## native oxide of molybdenum, modeled as amorphous MoO3 with 4.1 OH per nm², HfCl4 adsorbed on a full inhibitor layer of acetylacetone (enol) (bound by Hacac + OH* → C5H7O2* + H2O; 4.1 per nm²), A = 1.46 nm² per cell
r2SCAN+rVV10 results
remark: not checked against measurements; one patch of a glass that a learned potential made; the inhibitor has turned some surface atoms into loose molecules, and may etch
molecular adsorption energy, E(surface + molecule) − E(surface) − E(molecule): -1.40 eV

## amorphous SiO2 surface with an OH density of 4.1 nm⁻², butylamine adsorbed, A = 1.45 nm² per cell
r2SCAN+rVV10 results
remark: not checked against measurements; one patch of a glass that a learned potential made; the slab has a lower form
molecular adsorption energy, E(surface + molecule) − E(surface) − E(molecule): -1.31 eV

## TiN(111), with a full layer of O in the places of the next N, and H on one O in three, MoF6 adsorbed, 0.93 nm² cell
r2SCAN+rVV10 results
remark: not checked against measurements; includes a rearrangement of the surface
molecular adsorption energy, E(surface + molecule) − E(surface) − E(molecule): -2.12 eV

## amorphous Al2O3 surface with an OH density of 7.2 nm⁻², MoO2Cl2 adsorbed on a full inhibitor layer of benzenethiol (bound by PhSH + OH* → C6H5S* + H2O; 2.7 per nm²), less one molecule per cell,, A = 1.11 nm² per cell
optB88-vdW//r2SCAN+rVV10 results
remark: not checked against measurements; one patch of a glass that a learned potential made; the slab has a lower form
molecular adsorption energy, E(surface + molecule) − E(surface) − E(molecule): -1.44 eV

## clean Mo(110), H2 adsorbed on a full inhibitor layer of diethyl sulfide (bound by Et2S → C2H5S* + C2H5*; 2.6 per nm²), A = 1.54 nm² per cell
optB88-vdW//r2SCAN+rVV10 results
remark: r2SCAN+rVV10 missed its lab check on layers' densities and losses; the reference surface relaxed to a lower form
molecular adsorption energy, E(surface + molecule) − E(surface) − E(molecule): -0.09 eV

## amorphous HfO2 surface with an OH density of 6.7 nm⁻², dimethylbis(methylcyclopentadienyl)hafnium adsorbed on a full inhibitor layer of bis(dimethylamino)dimethylsilane (bound by SiMe2(NMe2)2 + H* → SiC4H12N* + C2H7N; 1.7 per nm²), less one molecule per cell,, A = 1.19 nm² per cell
HSE06-D3(BJ)//r2SCAN+rVV10 results
remark: not checked against measurements; one patch of a glass that a learned potential made
molecular adsorption energy, E(surface + molecule) − E(surface) − E(molecule): -1.61 eV

## bare (001) face of TiSi2 in the C54 structure (Strukturbericht notation), acetic acid adsorbed, A = 1.57 nm² per cell
optB88-vdW//r2SCAN+rVV10 results
remark: not checked against measurements; includes a rearrangement of the surface; the slab has a lower form
molecular adsorption energy, E(surface + molecule) − E(surface) − E(molecule): -2.10 eV

## clean Cu(111), bis(ethylcyclopentadienyl)ruthenium adsorbed on a full inhibitor layer of butylamine (bound by BuNH2 → C4H10N* + ½ H2; 6.1 per nm²), A = 1.48 nm² per cell
optB88-vdW//r2SCAN+rVV10 results
remark: not checked against measurements
molecular adsorption energy, E(surface + molecule) − E(surface) − E(molecule): -0.55 eV

## bare tetragonal W2N(001), of the β-Mo2N type, RuO4 adsorbed, A = 1.46 nm² per cell
r2SCAN+rVV10 results
remark: not checked against measurements; the slab has a lower form
molecular adsorption energy, E(surface + molecule) − E(surface) − E(molecule): -11.46 eV

## clean Ru(0001), MoO2Cl2 adsorbed on a full inhibitor layer of acetic acid (bound by AcOH → C2H3O2* + ½ H2; 7.6 per nm²), A = 1.57 nm² per cell
optB88-vdW//r2SCAN+rVV10 results
remark: not checked against measurements; the adsorbed precursor is ionized, so this holds only at about one per cell
molecular adsorption energy, E(surface + molecule) − E(surface) − E(molecule): -0.79 eV

## amorphous Si3N4 with 4.3×10¹⁴ cm⁻² NH2 and 4.3×10¹⁴ cm⁻² NH, tetrakis(tert-butoxo)hafnium adsorbed on a full inhibitor layer of acetic acid (bound by AcOH + NH2* → C2H3O2* + NH3; 4.3 per nm²), less one molecule per cell,, A = 1.16 nm² per cell
rev-vdW-DF2//r2SCAN+rVV10 results
remark: not checked against measurements; crowded by its periodic images; one patch of a glass that a learned potential made; the slab has a lower form
molecular adsorption energy, E(surface + molecule) − E(surface) − E(molecule): -1.04 eV

## clean W(110), isopropoxodimethylaluminium adsorbed on a full inhibitor layer of butanethiol (bound by BuSH → C4H9* + S* + ½ H2; 2.7 per nm²), A = 1.48 nm² per cell
optB88-vdW//r2SCAN+rVV10 results
remark: not checked against measurements
molecular adsorption energy, E(surface + molecule) − E(surface) − E(molecule): -0.80 eV

## hydroxylated monoclinic ZrO2(-111), with 4.5 bridging OH per nm², bis(cyclopentadienyl)dimethylhafnium adsorbed, 1.33 nm² cell
ωB97M-V//r2SCAN+rVV10 results
remark: not checked against measurements; includes a rearrangement of the surface
molecular adsorption energy, E(surface + molecule) − E(surface) − E(molecule): -1.12 eV

## Cu2O(100) with 5.6 bridging OH per nm² (a model of copper's native oxide), bis(ethylcyclopentadienyl)ruthenium adsorbed on a full inhibitor layer of acetic acid (bound by AcOH + OH* → C2H3O2* + H2O; 5.6 per nm²), 1.43 nm² cell
r2SCAN+rVV10 results
remark: not checked against measurements
molecular adsorption energy, E(surface + molecule) − E(surface) − E(molecule): -0.64 eV

## amorphous TiO2 with 4.1 OH per nm², HfCl4 adsorbed on a full inhibitor layer of 3-hexyne (bound by hexyne + H* → C6H11*; 2.7 per nm²), less one molecule per cell,, 1.46 nm² cell
r2SCAN+rVV10 results
remark: not checked against measurements; one patch of a glass that a learned potential made
molecular adsorption energy, E(surface + molecule) − E(surface) − E(molecule): -2.24 eV